hafnium zirconate (Pc, #7), substitutional Ta on the Hf site, polar orthorhombic phase, Hf and Zr in alternate (001) planes, charge +1, atom: Hf with 7 O at 2.03 to 2.24 Å, 3.8 Å from the defect by HSE06 ΔSCF on r2SCAN geometries (remark: such values missed their lab check, which had only other elements; the frozen core may make Hf's shifts 10 to 20% too large) => core-level Hf 4f binding-energy shift (relative to the perfect crystal) 0.20 eV
m-hafnium dioxide, substitutional Rh on the Hf site, charge -1, atom: Hf with 7 O at 2.06 to 2.24 Å, 3.8 Å from the defect by PBEsol ΔSCF on r2SCAN geometries (remark: such values missed their lab check, which had only other elements; the frozen core may make Hf's shifts 10 to 20% too large) => core-level Hf 4f binding-energy shift (relative to the perfect crystal) -0.40 eV
HfO2-covered GaAs(110), Hf atom (bonded to 5 O at 2.01 to 2.35 Å and 2 As at 2.80 to 2.96 Å; 1.1 Å into the amorphous HfO2 from the interface) in a stack by r2SCAN ΔSCF on HSE06 geometries (remark: atoms' shifts narrowly missed their lab check; one small model of the interface; the frozen core made Hf's shifts 21% too large in test molecules) => core-level Hf 4f binding-energy shift (relative to the mean line inside the amorphous HfO2) -0.47 eV
amorphous HfO2 on amorphous In3GaZn2O8, Hf atom (bonded to 6 O at 1.97 to 2.24 Å; 2.5 Å from the defect's centre; 0.6 Å into the amorphous HfO2 from the interface) at an O vacancy (charge +2; 1.6 Å into the amorphous In3GaZn2O8 from the interface) in a stack by PBEsol ΔSCF on HSE06 geometries (remark: atoms' shifts narrowly missed their lab check; one small model of the interface; includes a wider rearrangement of the stack; the frozen core made Hf's shifts 21% too large in test molecules) => core-level Hf 4f binding-energy shift (relative to the same atom without the defect) 0.25 eV, initial-state part of the Hf 4f shift (relative to the same atom without the defect) 0.23 eV, final-state (screening) part of the Hf 4f shift (relative to the same atom without the defect) 0.02 eV
TiN(001)/a-HfO2/TiN(001) (+5.2 O/nm²), Hf atom (bonded to 6 O at 1.99 to 2.24 Å and 1 Cl at 2.90 Å; bonded to the added Cl; 3.0 Å into the amorphous HfO2 from the electrode's outer plane) at Cl on N's site (in the electrode's outer plane) in a stack by r2SCAN ΔSCF (remark: atoms' shifts narrowly missed their lab check; one small model of the interface; the stack has a lower, rebuilt form; includes a wider rearrangement of the stack; atoms move off their sites; the frozen core made Hf's shifts 21% too large in test molecules) => core-level Hf 4f binding-energy shift (relative to the same atom without the defect) 0.06 eV
orthorhombic HfO2(100) on amorphous SiO2, Hf atom (bonded to 7 O at 2.03 to 2.24 Å; 6.3 Å into the orthorhombic HfO2 from the interface) in a stack by r2SCAN ΔSCF on HSE06 geometries (remark: atoms' shifts narrowly missed their lab check; one small model of the interface; the frozen core made Hf's shifts 21% too large in test molecules) => core-level Hf 4f binding-energy shift (relative to the mean line inside the orthorhombic HfO2) 0.07 eV
HfO2 on GaN(0001), Hf atom (bonded to 4 O at 2.03 to 2.25 Å and 1 N at 2.21 Å; 1.1 Å into the amorphous HfO2 from the interface at the N face (000-1) of GaN) in a stack by r2SCAN ΔSCF on HSE06 geometries (remark: atoms' shifts narrowly missed their lab check; one small model of the interface; the frozen core made Hf's shifts 21% too large in test molecules) => core-level Hf 4f binding-energy shift (relative to the mean line inside the amorphous HfO2) 0.37 eV
HfO2 film on the Si(001) substrate, Hf atom (bonded to 7 O at 1.96 to 2.67 Å; 6.9 Å into the amorphous HfO2 from the interface) in a stack by r2SCAN ΔSCF on HSE06 geometries (remark: atoms' shifts narrowly missed their lab check; one small model of the interface; the frozen core made Hf's shifts 21% too large in test molecules) => core-level Hf 4f binding-energy shift (relative to the mean line inside the amorphous HfO2) -0.31 eV
amorphous HfO2 on amorphous InGaZn4O7, Hf atom (bonded to 5 O at 1.96 to 2.24 Å; 2.1 Å from the defect's centre; 0.6 Å into the amorphous HfO2 from the interface) at an O vacancy with added NH (charge +4; 0.4 Å into the amorphous InGaZn4O7 from the interface) in a stack by HSE06 ΔSCF (remark: atoms' shifts narrowly missed their lab check; one small model of the interface; includes a wider rearrangement of the stack; atoms move off their sites; the passivant doesn't stay bonded at the defect; the frozen core made Hf's shifts 21% too large in test molecules) => core-level Hf 4f binding-energy shift (relative to the same atom without the defect) 0.44 eV
amorphous La2O3 film on amorphous HfO2, Hf atom (bonded to 5 O at 1.93 to 2.08 Å; 3.4 Å into the amorphous HfO2 from the interface) in a stack by PBEsol ΔSCF on HSE06 geometries (remark: atoms' shifts narrowly missed their lab check; one small model of the interface; the frozen core made Hf's shifts 21% too large in test molecules) => core-level Hf 4f binding-energy shift (relative to the mean line inside the amorphous HfO2) -0.31 eV, initial-state part of the Hf 4f shift (relative to the mean line inside the amorphous HfO2) -0.42 eV, final-state (screening) part of the Hf 4f shift (relative to the mean line inside the amorphous HfO2) 0.11 eV
HfO2/SiO2 on Si(001) (model 2), Hf atom (bonded to 6 O at 1.99 to 2.15 Å; 4.2 Å into the amorphous HfO2 from the SiO2/HfO2 interface nearest the channel's upper face) in a stack by PBEsol ΔSCF on HSE06 geometries (remark: atoms' shifts narrowly missed their lab check; one small model of the interface; a final state kept from drawing electrons into an empty level; the frozen core made Hf's shifts 21% too large in test molecules) => core-level Hf 4f binding-energy shift (relative to the mean line inside the amorphous HfO2) -0.26 eV, initial-state part of the Hf 4f shift (relative to the mean line inside the amorphous HfO2) -0.27 eV, final-state (screening) part of the Hf 4f shift (relative to the mean line inside the amorphous HfO2) 0.01 eV
amorphous HfO2 film on amorphous Al2O3, Hf atom (bonded to 6 O at 2.08 to 2.76 Å and 1 Al at 3.09 Å; 2.1 Å from the defect's centre; 0.4 Å into the amorphous HfO2 from the interface) at an O vacancy (charge -2; 0.5 Å into the amorphous Al2O3 from the interface) in a stack by r2SCAN ΔSCF on HSE06 geometries (remark: atoms' shifts narrowly missed their lab check; one small model of the interface; the frozen core made Hf's shifts 21% too large in test molecules) => core-level Hf 4f binding-energy shift (relative to the same atom without the defect) -1.95 eV
HfO2 on In-terminated InAs(001), Hf atom (bonded to 6 O at 2.01 to 2.28 Å; 4.3 Å into the amorphous HfO2 from the interface) in a stack by HSE06 ΔSCF (remark: atoms' shifts narrowly missed their lab check; one small model of the interface; the frozen core made Hf's shifts 21% too large in test molecules) => core-level Hf 4f binding-energy shift (relative to the mean line inside the amorphous HfO2) 0.17 eV
a-HfO2 on monolayer WS2, Hf atom (bonded to 6 O at 1.96 to 2.17 Å; 5.2 Å into the amorphous HfO2 from the interface) in a stack by HSE06 ΔSCF on HSE06+D3(BJ) geometries (remark: atoms' shifts narrowly missed their lab check; one small model of the interface; the frozen core made Hf's shifts 21% too large in test molecules) => core-level Hf 4f binding-energy shift (relative to the mean line inside the amorphous HfO2) -0.32 eV
monoclinic HfO2(010) between Mo(110) electrodes with 5.6 more O per nm², Hf atom (bonded to 7 O at 2.08 to 2.27 Å; 3.1 Å into the monoclinic HfO2(010) from the electrode's outer plane) in a stack by r2SCAN ΔSCF (remark: atoms' shifts narrowly missed their lab check; one small model of the interface; a final state screened by an electron from the metal, up to 1 eV under the poorly screened one; the shift's zero is unsure by a few tenths of an eV; the frozen core made Hf's shifts 21% too large in test molecules) => core-level Hf 4f binding-energy shift (relative to the mean line 3 to 5.5 Å from the metal in the monoclinic HfO2(010)) 0.03 eV
orthorhombic Hf0.5Zr0.5O2(100)/amorphous SiO2 stack, Hf atom (bonded to 6 O at 1.95 to 2.39 Å and 1 H at 1.97 Å; bonded to the added H; 1.4 Å into the orthorhombic Hf0.5Zr0.5O2 from the interface) at interstitial H (charge -1; 1.1 Å into the orthorhombic Hf0.5Zr0.5O2 from the interface) in a stack by r2SCAN ΔSCF on HSE06 geometries (remark: atoms' shifts narrowly missed their lab check; one small model of the interface; the alloy is an ordered stand-in; the frozen core made Hf's shifts 21% too large in test molecules) => core-level Hf 4f binding-energy shift (relative to the mean line inside the orthorhombic Hf0.5Zr0.5O2 without the defect) -0.46 eV
TiN(111)/o-Hf0.5Zr0.5O2/TiN(111) capacitor with 5.6 excess O atoms/nm², Hf atom (bonded to 5 O at 2.09 to 2.20 Å and 1 B at 2.36 Å; bonded to the added B; 2.7 Å into the orthorhombic Hf0.5Zr0.5O2 from the electrode's outer plane that the polarization points towards) at interstitial B (1.6 Å into the orthorhombic Hf0.5Zr0.5O2 from the electrode's outer plane that the polarization points towards) in a stack by PBEsol ΔSCF on r2SCAN geometries (remark: atoms' shifts narrowly missed their lab check; one small model of the interface; the oxide has a head-to-head domain wall; includes a wider rearrangement of the stack; atoms move off their sites; without the defect, a final state screened by an electron from the metal, up to 1 eV under the poorly screened one; a final state screened by an electron from the metal, up to 1 eV under the poorly screened one; the frozen core made Hf's shifts 21% too large in test molecules) => core-level Hf 4f binding-energy shift (relative to the same atom without the defect) -0.94 eV, initial-state part of the Hf 4f shift (relative to the same atom without the defect) -0.60 eV, final-state (screening) part of the Hf 4f shift (relative to the same atom without the defect) -0.34 eV
HfO2 on In-terminated InP(001), Hf atom (bonded to 6 O at 1.99 to 2.17 Å; 5.8 Å into the amorphous HfO2 from the interface) in a stack by HSE06 ΔSCF (remark: atoms' shifts narrowly missed their lab check; one small model of the interface; the frozen core made Hf's shifts 21% too large in test molecules) => core-level Hf 4f binding-energy shift (relative to the mean line inside the amorphous HfO2) -0.37 eV
amorphous HfO2 on amorphous In2O3, Hf atom (bonded to 6 O at 2.02 to 2.25 Å; 0.6 Å into the amorphous HfO2 from the interface) in a stack by PBEsol ΔSCF on HSE06 geometries (remark: atoms' shifts narrowly missed their lab check; one small model of the interface; the frozen core made Hf's shifts 21% too large in test molecules) => core-level Hf 4f binding-energy shift (relative to the mean line inside the amorphous HfO2) -0.09 eV, initial-state part of the Hf 4f shift (relative to the mean line inside the amorphous HfO2) -0.04 eV, final-state (screening) part of the Hf 4f shift (relative to the mean line inside the amorphous HfO2) -0.05 eV
a-HfO2 on monolayer MoS2, Hf atom (bonded to 7 O at 2.01 to 2.28 Å and 1 H at 2.27 Å; bonded to the added H; 5.7 Å into the amorphous HfO2 from the interface) at interstitial H (charge +1; 3.7 Å into the amorphous HfO2 from the interface) in a stack by HSE06 ΔSCF on HSE06+D3(BJ) geometries (remark: atoms' shifts narrowly missed their lab check; one small model of the interface; the frozen core made Hf's shifts 21% too large in test molecules) => core-level Hf 4f binding-energy shift (relative to the same atom without the defect) 0.47 eV
orthorhombic Hf0.5Zr0.5O2 film between (001)-oriented tungsten electrodes, with 6.0 extra oxygen atoms per square nanometer, Hf atom (bonded to 6 O at 1.95 to 2.74 Å and 1 F at 2.23 Å; bonded to the added F; 3.2 Å into the orthorhombic Hf0.5Zr0.5O2 from the electrode's outer plane that the polarization points away from) at F on O's site (1.9 Å into the orthorhombic Hf0.5Zr0.5O2 from the electrode's outer plane that the polarization points away from) in a stack by PBEsol ΔSCF on r2SCAN geometries (remark: atoms' shifts narrowly missed their lab check; one small model of the interface; the stack has a lower, rebuilt form; the shift's zero is unsure by a few tenths of an eV; the frozen core made Hf's shifts 21% too large in test molecules) => core-level Hf 4f binding-energy shift (relative to the mean line 3 to 5.5 Å from the metal in the orthorhombic Hf0.5Zr0.5O2 without the defect) -0.07 eV, initial-state part of the Hf 4f shift (relative to the mean line 3 to 5.5 Å from the metal in the orthorhombic Hf0.5Zr0.5O2 without the defect) -0.14 eV, final-state (screening) part of the Hf 4f shift (relative to the mean line 3 to 5.5 Å from the metal in the orthorhombic Hf0.5Zr0.5O2 without the defect) 0.07 eV